Computed values

We ran DFT-PBEsol on Mg3Ir2Rh (P4/mmm) (at the lattice parameters of RhNi2Mg3) and found that its density of states within about 0.2 eV of the Fermi energy is 0.744 states/eV per atom.
When AlW2C (P63/mmc) ((10-10) plane strained biaxially by -1.5%) is calculated with DFT-PBEsol, the density of states within about 0.2 eV of the Fermi energy is 0.575 states/eV per atom, the elastic strain energy is 7.718 meV per atom and the half-trace of the in-plane stress tensor (compression negative) is -6.586 GPa.
We ran DFT-PBEsol on L12 Pt3Ni (Pm-3m) (remark: doubtful) and found that its density of states within about 0.2 eV of the Fermi energy is 1.586 states/eV per atom, its Fermi-surface average of vF is 2.945 10⁵ m/s and its spin polarisation near the Fermi level is -43.72 %.
We ran MS1 on Pt2Ti2Sr (I4/mmm) (at the lattice parameters of SrZr2Pt2) and found that its density of states within about 0.2 eV of the Fermi energy is 0.755 states/eV per atom.
When Si3C2 (Cm) is calculated with DFT-r2SCAN, the density of states within about 0.2 eV of the Fermi energy is 0.133 states/eV per atom.
When PdSr2Ba2 (P4/mmm) is calculated with rMS-RPBEl, the density of states within about 0.2 eV of the Fermi energy is 0.807 states/eV per atom.
We ran DFT-r2SCAN on CsCl-type AlRh and found that its density of states within about 0.2 eV of the Fermi energy is 0.261 states/eV per atom and its Fermi-surface average of vF is 5.894 10⁵ m/s.
When CuHfP (P-6m2) is calculated with HISS+SOC, the density of states within about 0.2 eV of the Fermi energy is 0.068 states/eV per atom.
When W3Ge (P4/mmm) (at the lattice parameters of V3Ge) is calculated with DFT (LDA), the density of states within about 0.2 eV of the Fermi energy is 0.659 states/eV per atom and the Fermi-surface average of vF is 5.395 10⁵ m/s.
We ran DFT-PBEsol on La2Cu (R-3m) and found that its density of states within about 0.2 eV of the Fermi energy is 1.279 states/eV per atom, its Fermi-surface average of vF is 3.217 10⁵ m/s, its ħω_p (directional average) is 4.182 eV, its ħω_p,ab is 3.867 eV, its c-axis Drude plasma frequency is 4.748 eV and its (ρλ)_avg over directions is 11.37 10⁻¹⁶ Ω m².
We ran rVV10 on PtCoSe4 (P2/m) (uniaxial strain ∥ [010]: -3%) and found that its density of states within about 0.2 eV of the Fermi energy is 0.419 states/eV per atom, its elastic strain energy is 6.645 meV per atom and its uniaxial stress σ (positive in tension) is -3.308 GPa.
We ran DFT-PBEsol on Co5TaTi4 (P4/mmm) and found that its density of states within about 0.2 eV of the Fermi energy is 0.997 states/eV per atom, its spin polarisation near the Fermi level is 15.68 % and its maximum spin magnetic moment on a single atom is 0.809 Bohr magnetons.